| compound | space group | system | theory | remark | result |
|---|---|---|---|---|---|
| hydroxylated hexagonal La2O3(0001), with 10.0 OH per nm² | - | band of the Hf-O stretch of O bonded to Hf and three La (mixed with the skeletal bend at La bonded to eight O; one mode per cell) at the reacting site after the step O-HfCl3* + H2O → O-HfCl2(OH)* + HCl (earlier: HfCl4 binds at O-H and loses Cl as HCl), 1.2 nm² cell | rev-vdW-DF2 | not checked against measurements; one of several forms of this termination; the product may have lower forms | surface-normal component of the infrared intensity per cell 4.6 km/mol |
| ZnEt2 adsorbed on bare tetragonal SrTiO3(001), TiO2-ended | - | molecular adsorbate, areal density 0.83 nm⁻² | HSE06-D3//r²SCAN+rVV10 | not checked against measurements; the real surface's reconstruction is left out; at best metastable, as a reacted form is lower in r2SCAN+rVV10 | adsorption energy (negative if bound) -1.82 eV |
| clean (-111) surface of monoclinic HfO2 | - | one impact of a neutral 50 eV Ne atom, incidence: normal, impact parameters: 0.80 Å (O, 1.2 Å deep) and 1.59 Å (Hf, 1.2 Å deep), slab temperature: 0 K, depth origin: topmost host atom, positive downward | r²SCAN molecular dynamics | one trajectory, not a mean | kinetic energy of the target slab 0.6 fs into the simulation 0.00 eV; kinetic energy of the target slab 3.6 fs into the simulation 0.00 eV; kinetic energy of the target slab 6.5 fs into the simulation 0.00 eV; kinetic energy of the target slab 9.5 fs into the simulation 0.02 eV; kinetic energy of the target slab 12.7 fs into the simulation 1.37 eV; kinetic energy of the target slab 14.1 fs into the simulation 4.95 eV |
| In2O3 (amorphous) | - | In atom (bonded to 6 O; 3.88 Å from the defect) at an O vacancy holding one H (charge +1; as H on metal; the missing O was bonded to 4 In; nearest metals In at 2.0 Å, In at 2.1 Å, In at 2.2 Å, In at 2.9 Å and In at 3.5 Å) | r2SCAN meta-GGA | such values missed their lab check, which had only other elements; a learned potential made the glass | ¹¹⁵In NMR quadrupolar coupling parameter C_Q -187 MHz; EFG tensor asymmetry 0.66 |
| In-Zn-O in the amorphous phase (In:Zn at. ratio 1:2) | - | O atom (bonded to 1 In and 3 Zn at 1.99 to 2.19 Å), melt-quench model no. 7, without defects | LAK on r²SCAN geometries | such values missed their lab check; a learned potential made the glass | ¹⁷O C_Q 1.39 MHz |
| amorphous phase of In-Ga-Zn-O with 3:2:1 cation stoichiometry | - | O atom (neighbours Ga at 1.85 Å (which has 3 O), Zn at 2.00 Å (4 O), Zn at 2.03 Å (4 O), In at 2.34 Å (6 O); 2.34 Å from the defect) at an O vacancy with one H 3.3 Å away (charge 0; as H on metal; the missing O was bonded to 1 Ga and 3 Zn; the metals nearest to the vacant site are Ga at 1.7 Å, In at 1.9 Å, Zn at 2.2 Å, Ga at 3.3 Å and In at 3.8 Å) | LAK on r²SCAN geometries | a learned potential made the glass; this form is never the stable one in HSE06 | s-projected atomic spin population (PAW sphere) 0.006 electrons; p-projected spin density integrated over the atomic PAW sphere 0.083 electrons |
| rhombohedral Bi2Se3 | R-3m | Br on Se's site, on the 6c site with 3 Bi neighbours at a mean 2.85 Å, with the pure elements as reservoirs | rev-vdW-DF2 with HSE06 band edges | not checked against measurements | E_form (EF at midgap) -0.47 eV; lowest-formation-energy charge state at midgap 1 e |
| H out-diffusion at the stepped Rh(211) surface | - | H overlayer of areal density 9.9 nm⁻² (7 atoms per cell), most weakly held atom rising from its optimal site 2.15 to 4.3 Å beneath the surface to its optimal site no more than 2.15 Å beneath it, remainder left adsorbed | rev-vdW-DF2 | not checked against measurements | overall activation barrier Ea (not ZPE-corrected) 0.36 eV; change in the energy barrier on including zero-point energy 0.08 eV; pre-exponential factor at 300 °C 5.8e+12 s⁻¹ |
| amorphous phase of GeSe | - | reaction Ge-Se + H2 → Ge-H + H-Se of one molecule with one Ge-Se bond, single typical bond, r = 2.4 Å, nearest neighbors 2 Se + 2 Ge for the attacked Ge and 2 Ge for the leaving Se, θ(Ge–Se–Ge) = 96° | r²SCAN+rVV10 | a learned potential made the glass | zero-point energy correction to the pre-reaction complex energy (relative to the free gas and the empty glass) 0.08 eV; zero-point correction to ETS, with the free gas and the empty glass as reference 0.03 eV; ΔZPE of reaction (vs. free molecule + bare glass) 0.10 eV |
| HfF4(-111) surface | - | top Hf atom (originally bonded to 6 F) carrying 1 acac (the surface has 1 F fewer), surface area of 1.78 nm² per cell | r²SCAN+rVV10 | - | Hf Bader charge 2.87 e; overall QTAIM (Bader) charge of the ligands -0.55 e; outward displacement of the Hf atom 0.05 Å; shortest hafnium–surface bond length 2.12 Å; remaining surface coordination of the Hf atom, ligands excluded 4 |
| zinc and titanium co-doped Al0.75Sc0.25N, rocksalt phase, at 8.33% and 8.33% of the cation sites, respectively | - | stress-free, Al28Sc12Ti4Zn4N48 SQS supercell, one configuration | DFT-LDA | the same calculation in r2SCAN+rVV10 missed its lab check | ΔE relative to wurtzite 13.5 meV per formula unit |
| bare AlN(10-10) | - | C atom (bonded to O and 2 C, and to N of the surface) of intact adsorbed hexafluoroacetylacetone (enol), coverage 1.08 per nm² | r²SCAN ΔSCF on r²SCAN+rVV10 geometries | its lab check passed, but had no case like this; at best metastable, as a reacted form is lower | C 1s binding energy (referenced to the vacuum level of the adsorbate-free surface, calibrated to one measured line) 293.32 eV |
| GaN | - | nitrogen self-interstitial paired with hydrogen in an interstitial position (N_i–H_i), overall spin moment 1 μB when the defect charge is +1, 0 μB when it is 0 | HSE06 hybrid DFT | - | configuration coordinate displacement ΔQ for the +1/0 transition 2.25 amu^½ Å; ΔR_max between charge states +1 and 0 0.29 Å |
| SiHCl3* → SiHCl2* + Cl* on a CoSi(100) slab (Co/Si-terminated) with a preadsorbed Cl coverage of 8.5 nm⁻² | - | in-plane cell area 1.17 nm² | RPBE//rev-vdW-DF2 | the surface itself rearranges; the layer rearranges into a higher form than its reference, and a lower one may exist; the saddle has no imaginary mode on a rigid slab | reverse activation barrier from the separately adsorbed products 0.80 eV |
| VN | P-6m2 | molybdenum in an interstitial position (Mo_i) | r2SCAN meta-GGA | not checked against measurements; it pushes an atom of V off its site | E_sol(Mo) vs. bulk Mo 10.72 eV |
| single Ti adatom on the uncovered anatase TiO2(101) surface | - | - | r²SCAN+rVV10 | this method missed its lab check on metal adatoms; the adatom is metastable, as it's lower once it enters or rearranges the surface | E_ads (vs. isolated atom, negative = bound) -5.418 eV |
| pristine Ta(110) | - | C atom (in CO; bonded to O, and to 3 Ta of the surface) of the adsorbed product of the step W(CO)5* → W(CO)4* + CO* (earlier: W(CO)6 dissociates at its bond to CO), 0.81 nm⁻² coverage | RPBE ΔSCF on r²SCAN+rVV10 geometries | its lab check passed, but had no case like this; the product may have lower forms | C 1s core-level binding energy relative to EF (calibrated against one experimental peak) 283.86 eV |
| Ga2O3 (amorphous) | - | Ga atom (bonded to 5 O; 2.84 Å from the defect) at interstitial H (charge -1; as a hydroxyl; nearest metals Ga at 2.5 Å, Ga at 2.5 Å, Ga at 2.8 Å, Ga at 2.9 Å and Ga at 3.1 Å) | HSE06 on r²SCAN geometries | such values missed their lab check; a learned potential made the glass; metals trap two of the electrons | ⁷¹Ga quadrupole coupling C_Q (eQV_zz/h) -18.5 MHz |
| In-Ga-O in the amorphous phase (In:Ga at. ratio 3:1) | - | In atom (bonded to 6 O; 3.07 Å from the defect) at interstitial H (charge +1; as a hydroxyl; nearest metals In at 2.5 Å, In at 2.7 Å, In at 2.9 Å, In at 3.0 Å and In at 3.1 Å) | r2SCAN meta-GGA | not checked against measurements; a learned potential made the glass; without the cell's charged background, about 0.2 eV higher per unit of positive charge; with the core hole its sign may differ | In 1s BE shift (initial state only) vs. mean In BE of the defect-free film -0.28 eV; defect-induced initial-state shift in the In 1s binding energy of the same atom 0.13 eV |
| gaseous AgBr | - | name: silver monobromide | binary-encounter-Bethe (BEB) theory on G0W0 levels//ωB97X-D3(BJ) | not checked against measurements | total electron ionization cross section at 70 eV 10.5 Å²; total electron ionization cross section at 100 eV 10.1 Å²; total electron ionization cross section at 200 eV 8.03 Å²; total electron ionization cross section at 500 eV 4.79 Å²; total electron ionization cross section at 1000 eV 2.93 Å² |
| aqueous-phase [Te(H2PO4)(OH)3] | - | seesaw, singlet, ligand bound by 1 phosphoryl O, protonated at phosphoryl O ×2; ligand, in any protonation state: phosphate | ωB97M-V/SMD//B3LYP-D4 with no outer waters | - | HOMO level -10.899 eV; E_LUMO (possibly a diffuse state) 0.134 eV; implicit solvation energy -212.5 kJ/mol; electric dipole moment (μ) 18.43 D |
| Si0.5Ge0.5(100)-(2×1), with one Cl on each dimer atom | - | etch step Cl2(g) → Cl (held as an anion, near the surface but with no covalent bond to it) + Cl (on its neighbour Si and a further Ge), with the surface's Si-Ge parted (the first reaction of Cl2 near the Si-Si back bond of (*Ge)(*Si)SiCl2; once the site has reacted with 1 Cl2), 1.22 nm² cell | transition-state theory on r²SCAN+rVV10 | this method missed its lab check on barriers; a higher saddle may lie on the way; another bond may react more easily; includes the strain of a crowded layer; one random arrangement of the alloy | common logarithm of the reaction frequency per free site in s⁻¹ at 25 °C, gas supplied at 1 Torr -6.1; common logarithm of the reaction frequency per free site in s⁻¹ at 250 °C, gas supplied at 1 Torr -2.4; common logarithm of the reaction frequency per free site in s⁻¹ at 600 °C, gas supplied at 1 Torr -0.2; lg(k/s⁻¹) at 25 °C, reactant already adsorbed 0.5; lg(k/s⁻¹) at 250 °C, reactant already adsorbed 5.3 |
| low-cristobalite SiO2(101) (single-silanol coverage: 4.9 nm⁻²) | - | band of the bend of CH bonded to two C and Ru (mixed with the wag of CH2 bonded to two C; the 2nd highest in wavenumber of 8 such; one mode per cell) at the reacting site after the step Ru(chd)(CO)3 → Ru(chd)(CO)2* + CO (chd = 1,3-cyclohexadiene), in-plane cell area of 1.6 nm² | DFT (PBEsol) | not checked against measurements; the product may have lower forms | surface-normal component of the infrared intensity per cell 1.0 km/mol |
| the gas-phase oxidative addition CuCp + HI → CuHCpI | - | - | ωB97X-D3(BJ) | - | atomic charge of Cu in the first reactant from Hirshfeld population analysis 0.42 e; length of the reacting I–H bond in the second reactant 1.61 Å; BO_Mayer(I–H) of the reacting bond in reactant 2 0.99; Hirshfeld (stockholder) charge of iodine in the second reactant -0.06 e |